The (110) surface of Sc4TiSb5 (I4/mmm) (11.5 Å film) was studied in r2SCAN+D3(BJ)-ATM+SOC, where its work function φ equals 4.11 eV.
Within HSE03, the (010) surface of V9Cu (Cmmm, orthorhombic) (5.9 Å thin film) is found to have a work function φ of 4.70 eV.
The (110) surface of VNi (P4/mmm, tetragonal) (10.6 Å thin film) was studied in GGA-PBEsol, where its work function φ equals 4.42 eV.
Within PBEsol+SOC, the (100) surface of U2Ir2In (P4/mbm) (3.8 Å film) is found to have a work function φ of 3.33 eV.
The (0001) surface of TiZn6 (R-3m) (20.7 Å film) was studied in HSE, where its work function φ equals 3.68 eV.
Within r2SCAN+rVV10, the (010) surface of Nb5Cr (Cmmm, orthorhombic) (6.7 Å thin film) is found to have a work function φ of 4.68 eV.
Within GGA-PBEsol, the (11-20) surface of NiTeS2 (R-3m, rhombohedral) (3.4 Å thin film) is found to have a work function φ of 5.40 eV.
Within HSE, a film, in (0001) orientation, of aluminum (ca. 14 Å thick, outermost aluminum exchanged for titanium) (remark: doubtful) is found to have a work function φ of 4.55 eV.
The (11-20) surface of SrNiSi2 (R3m, rhombohedral) (7.8 Å thin film) was studied in r²SCAN, where its work function φ equals 3.34 eV.
The (100) surface of Zr2AuAg (I4/mmm, tetragonal) (8.5 Å thin film) was studied in HISS, where its work function φ equals 3.64 eV.
Within SG4, the (100) surface of SrNiGe2 (Cmmm) (10.3 Å film) is found to have a work function φ of 3.46 eV.
A (100) film of YMnFeGe2 (about 8 Å thick, with Re for the outermost Mn) was studied in r²SCAN (remark: doubtful), where its work function φ equals 4.27 eV.
Within GGA-PBEsol, the (001) surface of Hf6Fe5Ni (Immm, orthorhombic) (19.8 Å thin film) is found to have a work function φ of 4.29 eV.
A sheet of HfZr2Se2Te4 (Cm) (2 layers) was studied in DFT-LDA, where its work function φ equals 5.15 eV.
A film, in (10-11) orientation, of W3Te4 (film thickness ~14 Å) was studied in HSE, where its work function φ equals 4.89 eV.
Within GGA-PBEsol, the (100) surface of Mg3Pt7 (C2/m) (13.9 Å film) is found to have a work function φ of 4.21 eV.
Within r²SCAN, a film, in (101) orientation, of V8Sn (t_film ≈ 12 Å, surface ∥ parent {310}_cubic) is found to have a work function φ of 3.67 eV.
A film, in (100) orientation, of Ca3Mg2Al7 (≈14-Å-thick layer with the outermost Al substituted by Ga, indices in the ordered crystal's lattice basis) was studied in GGA-PBEsol (remark: doubtful: a label or description may not fit the structure that was computed), where its work function φ equals 3.41 eV.
Within r²SCAN, the (110) surface of LiNi2Si (Fm-3m, cubic) (3.9 Å thin film) is found to have a work function φ of 3.82 eV.
A film, in (100) orientation, of BaFeSi3 (roughly 8 angstroms thick, using the ordered phase's crystallographic axes) was studied in vdW-DF-cx, where its work function φ equals 2.96 eV.
Within GGA-PBEsol, the (100) surface of Ti2TaMo6 (C2/m, monoclinic) (7.7 Å thin film) is found to have a work function φ of 3.91 eV.
The (110) surface of PdAl (P213, cubic) (3.4 Å thin film) was studied in HSE, where its work function φ equals 4.41 eV.
Within DFT-LDA, the (100) surface of ScRu2P2 (I4/mmm, tetragonal) (4.0 Å thin film) is found to have a work function φ of 4.93 eV.
Within GGA-PBEsol, the (110) surface of BaSr2Ca3 (P4/mmm, tetragonal) (6.5 Å thin film) (remark: doubtful: the cells may differ in a second way, such as a distortion that only some of them made, so their differences needn't come from the stated change) is found to have a work function φ of 2.53 eV.
Within MS1, a film, in (001) orientation, of Ni5SnAs2 (≈11-Å-thick layer with the outermost As substituted by Sb, indices in the ordered crystal's lattice basis) is found to have a work function φ of 4.69 eV.
Within HSEsol+SOC, a (100) film of RuIn3 (about 7 Å thick, with Pb for the outermost In) (remark: doubtful: this k-mesh is coarse for a metal) is found to have a work function φ of 4.22 eV.
Within TM, a (0001) film of NiSe (about 8 Å thick) is found to have a work function φ of 4.66 eV.
Within r2SCAN+SOC, the (100) surface of Hf8C2N3 (C2/m, monoclinic) (10.5 Å thin film) is found to have a work function φ of 4.88 eV.
The (10-10) surface of MgHf2Pt4Zn (R-3m, rhombohedral) (5.2 Å thin film) was studied in r²SCAN, where its work function φ equals 4.13 eV.
Within HSE12s, the (100) surface of BaSrBiF2 (I4mm, tetragonal) (8.2 Å thin film) is found to have a work function φ of 2.77 eV.
The (100) surface of YRh2Zn2 (P4/mbm, tetragonal) (10.8 Å thin film) was studied in HSE, where its work function φ equals 4.34 eV.
Within HISS, the (101) surface of Nb2Pt (I4/mcm, tetragonal) (12.0 Å thin film) is found to have a work function φ of 4.40 eV.